crystal & system & functional & remark & expansion (+) or contraction (−) of the 1–2 cation layer spacing relative to bulk (numbering starts at the outermost layer, both faces averaged) [%] & expansion (+) or contraction (−) of the 2–3 cation layer spacing relative to bulk (numbering starts at the outermost layer, both faces averaged) [%] & expansion (+) or contraction (−) of the 3–4 cation layer spacing relative to bulk (numbering starts at the outermost layer, both faces averaged) [%] \\
\hline
a free-standing (100) film of 6 cation layers cut from monoclinic (P21/c) HfO2 & with 1 HCl taken up on each face per 27 Å² cell & r2SCAN+rVV10 & not checked against measurements & -0.1 & -0.1 & -0.4 \\